First-principles data

CrFe5Pd (R3m, rhombohedral); SOGGA11; net magnetic moment: 0.89 μB/atom